wurtzite AlN, titanium–oxygen complex (Ti_Al–O_N), defect charge -1, C1 point symmetry by RPBE at r2SCAN's lattice -> mean separation of the defect's oxygen atom from 2 neighbouring aluminum atoms 1.837 Å